First-principles data

At the r2SCAN level, ThRu4As10P2 (Imm2) shows a volume per atom of 18 Å³ per atom.
At the r2SCAN level, Ba3BN3 (Pmma) shows a volume per atom of 21 Å³ per atom.